Calculated properties

[HSE12s] TiPt2Al4 (space group R-3m), (10-11) surface, 10.9 Å film (remark: doubtful: it includes the strain energy of another functional's geometry): surface energy = 1.88 J/m²